We ran PBEsol on α-cristobalite SiO2 and found that its ΔE vs. anatase is -126.6 meV atom⁻¹.